Calculated properties

formula; space group; method; energy of formation [eV per atom]
Mg4SnS6; Cc; r2SCAN; -1.2
Ca2Pt8P; Amm2, orthorhombic; r2SCAN; -0.8
ThRhH6; R-3m; r2SCAN; -0.4
Zn12Bi; I4/mmm, tetragonal; r2SCAN; 0.1
ZnAl2Br8; C2/m, monoclinic; r2SCAN+rVV10; -1.2
V4W5Mo; C2/m, monoclinic; r2SCAN; -0.1
Y6CoGa2; P-62m, hexagonal; r2SCAN; -0.3
Ca4ZnTa3N8; R-3m, rhombohedral; r2SCAN; -1.3
Tl3TmBi2Se6; C2/m, monoclinic; r2SCAN+rVV10; -0.9
Ta2NiP; Amm2; r2SCAN; -0.7
MgZr3; Pmmn; r2SCAN; 0.1
Rb2HfO3; Cmcm, orthorhombic; r2SCAN; -2.7
V2WAl; Ama2, orthorhombic; r2SCAN; -0.2
Sr2Rh2Zn; Immm, orthorhombic; r2SCAN; -0.4
CsSO3F; P21/c, monoclinic; r2SCAN; -2.0
TiNb6Mo3; P21/m, monoclinic; r2SCAN; -0.1